Calculations on AuCN in P6mm, hexagonal with r²SCAN and r²SCAN+rVV10 yield a largest Pockels coefficient of 1.82 pm/V, a largest n3r of 28.6 pm/V and a largest n3r over the permittivity along the field of 4.12 pm/V.
Calculations on MnMo2O8 in P-1 (at 600 K) with r²SCAN+U+rVV10 yield a frequency below which heat is carried in 100 nm grains (50%) of 72 cm-1 and a frequency below which heat is carried in 100 nm grains (90%) of 388 cm-1.